We ran r2SCAN0 on La2SnO5 (Pbam) and found that its calculated maximum bandgap in the neighbourhood of the Fermi energy is 5.003 eV and its calculated energy of the lowest unoccupied state relative to the highest occupied state is 5.003 eV.
When RaSb<sub>2</sub>O<sub>6</sub> (11-20) (P-31m) (8.0-Å-thick slab) is calculated with HSE06, the electron affinity (EA) is 4.02 eV.
When a Zn-for-Pd substitution in Nb-Pd-In-Ga compound Nb<sub>2</sub>Pd<sub>4</sub>InGa (Pmmm) (1 out of 16) is calculated with SOGGA (remark: doubtful: it includes the strain energy of another functional's geometry), the substitutional energy is 0.91 eV.
When a free-standing 2D crystal of In<sub>7</sub>GaSe<sub>8</sub> (indium gallium selenide) (Cm) (1 monolayer) is calculated with MACE-MPA-0+D3(BJ) (machine-learned potential), the cleavage energy is 0.28 J/m^2.
When In substituting for Au in Nb3Au (Pm-3n) (1 in 8) is calculated with r2SCAN, the substitutional energy is 0.25 eV.
We ran r2SCAN on the (110) surface of Rh5CoAl4 (P4/mmm) (6.3 Å film) and found that its electron work function is 4.75 eV.
We ran HSE06 on S substituting for O (site 1 of 9) in Zn3BPO7 (Cm) (1 in 28) and found that its substitutional energy is 3.16 eV.
When a neutral Au vacancy in Mg-Au-Zn compound Mg<sub>4</sub>Au<sub>2</sub>Zn (R-3m) (28-atom supercell) is calculated with N12, the average DOS within approximately ±0.4 eV of the Fermi level is 0.333 states/eV per atom.
We ran r2SCAN on a (110)-oriented surface of Mg-Zr-Pd-Cu compound MgZrPdCu (F-43m) (13.6-Å-thick slab) and found that its average DOS within approximately ±0.2 eV of the Fermi level is 0.717 states/eV per atom.
We ran HSE06 on a (001)-oriented surface of Ca-Ni compound Ca<sub>2</sub>Ni (Cmcm) (4.0-Å-thick slab) and found that its average DOS within approximately ±0.2 eV of the Fermi level is 0.575 states/eV per atom.
We ran SOGGA on a Sn-for-As substitution (4-fold site) in Sr<sub>2</sub>MgRh<sub>4</sub>As<sub>3</sub> (strontium magnesium rhodium arsenide) (C222) (1 out of 9) (remark: doubtful: it includes the strain energy of another functional's geometry) and found that its substitutional energy is -0.06 eV.
When Mg6SiGe3 (Amm2) is calculated with r2SCAN, the crystallographic density D<sub>x</sub> is 3.328 g/cm³, the avg. NN distance r<sub>NN</sub> is 2.653 angstrom, the lattice parameter along the a axis is 4.076 angstrom, the b-axis lattice constant is 9.812 angstrom, the unit cell dimension c is 9.777 angstrom and the mean Si NN distance is 2.415 angstrom.
We ran PBEsol on MoWFe<sub>6</sub>Si<sub>4</sub> (molybdenum tungsten iron silicide) (I4/mmm) and found that its average DOS within approximately ±0.4 eV of the Fermi level is 0.636 states/eV per atom and its enthalpy of mixing ΔH<sub>mix</sub> from the P4/mmm end members WFe<sub>3</sub>Si<sub>2</sub> and MoFe<sub>3</sub>Si<sub>2</sub> is -0.510 meV/atom.
When a neutral Rh interstitial in SrRhGa6 (P4/mmm) (32-atom cell) is calculated with PBEsol, the average DOS within approximately ±0.4 eV of the Fermi level is 0.365 states/eV per atom.
When copper stannate (CuSnO<sub>3</sub>) (R-3) is calculated with r2SCAN, the crystallographic density D<sub>x</sub> is 6.763 g/cm³, the avg. NN distance r<sub>NN</sub> is 2.046 angstrom, the lattice parameter along the a axis is 5.299 angstrom and the average distance from Cu to its 6 nearest neighbors is 2.124 angstrom.
When Ca2Ir2InSn3 (Cm) is calculated with PET-OMat-S (machine-learned potential), the formation energy is -0.55 eV per atom.
When the Ca-Pd compound Ca<sub>5</sub>Pd<sub>2</sub> (C2/c) is calculated with LDA, the average DOS within approximately ±0.4 eV of the Fermi level is 0.601 states/eV per atom.
We ran SevenNet-l3i5 (machine-learned potential) on an Au-for-Pt substitution (next to 12 Pt) in Pt-Pd compound Pt<sub>7</sub>Pd (Fm-3m) (1 out of 28) and found that its substitutional energy is 0.31 eV.
We ran r2SCAN on a Pd-for-Cu substitution (site 1 of 2) in Ag-Cu compound Ag<sub>3</sub>Cu<sub>4</sub> (R3) (1 out of 16) and found that its lattice parameter along the a axis is 7.173 angstrom, its unit cell dimension c is 6.674 angstrom, its ⟨d⟩ from the doped site to its 12 NNs is 2.737 angstrom and its per-atom volume change ΔV/V<sub>0</sub> is 0.833 %.
When a sheet of Ca2MnBr6 (C2/m) (1 layer) is calculated with rVV10, the cleavage energy is 0.22 J/m^2.
We ran r2SCAN+SOC on a neutral Mg vacancy (10-fold site) in Mg-Au-Bi compound Mg<sub>6</sub>AuBi<sub>2</sub> (P-62m) (27 atoms per supercell, pure elements as reference) (remark: doubtful: it includes the strain energy of another functional's geometry) and found that its formation energy E<sub>f</sub> is 1.28 eV.
We ran PBEsol on AcHO<sub>2</sub> (100) (P2<sub>1</sub>/m) (17.3-Å-thick slab) and found that its electron affinity (EA) is 1.51 eV.
We ran r2SCAN on a neutral Sn vacancy (site 2 of 6) in CdSn<sub>6</sub>ZnO<sub>8</sub> (cadmium tin zinc oxide) (Pm) (32-atom supercell) and found that its average DOS within approximately ±0.4 eV of the Fermi level is 0.093 states/eV per atom.
When the (110) surface of CaYIr (F-43m) (7.1 Å film) is calculated with PBEsol, the specific surface energy is 1.01 J/m^2.
We ran r2SCAN+D3(BJ) on a Te-for-Sc substitution in orthorhombic perovskite yttrium scandate (1 out of 8) and found that its net spin magnetization integrated over the cell is 1 μ_B.
When CrAg<sub>3</sub>S<sub>4</sub> (chromium silver sulfide) (I-42m) is calculated with r2SCAN, the lattice parameter along the a axis is 5.645 angstrom and the unit cell dimension c is 10.94 angstrom.
When a neutral Ca-on-Sr antisite defect in SrCaIr<sub>2</sub>Si<sub>2</sub> (strontium calcium iridium silicide) (P4mm) (24-atom supercell) is calculated with PBEsol, the average DOS within approximately ±0.4 eV of the Fermi level is 0.482 states/eV per atom.
When Zr5TaRu8Ga2 (P2/m) is calculated with HSE06, the average DOS within approximately ±0.4 eV of the Fermi level is 0.224 states/eV per atom.
We ran r2SCAN+rVV10 on a neutral In vacancy in PdNi<sub>2</sub>InSb (palladium nickel indium antimonide) (P3m1) (30 atoms per supercell, pure elements as reference) and found that its formation energy E<sub>f</sub> is 3.06 eV.
When a neutral Au self-interstitial in Sr-Au-Al compound Sr<sub>2</sub>AuAl<sub>7</sub> (P4mm) (40-atom supercell) is calculated with HSE12s, the average DOS within approximately ±0.4 eV of the Fermi level is 0.268 states/eV per atom.
When Cd<sub>4</sub>HgSeTe<sub>4</sub> (Cm) is calculated with r2SCAN+D3(BJ)+SOC (remark: doubtful: it includes the strain energy of another functional's geometry), the formation energy is -0.48 eV per atom.
When Ti substituting for In in In2Ga2PAs3 (Amm2) (1 in 8) is calculated with PBEsol, the net spin magnetization integrated over the cell is 0.926 μ_B and the max. atomic spin moment m<sub>s</sub> is 0.664 μ_B.